DFT results

crystal; space group; method; total magnetic moment per atom [μ_B/atom]
Al8Ti8Ta5Nb3O48; #8; r2SCAN; 0.0
Bi4Au2O9; #114; r2SCAN; 0.0
LiAg2Sb; I4/mmm; PBEsol; 0.0
RbGdTi2O6; #36; r2SCAN; 0.0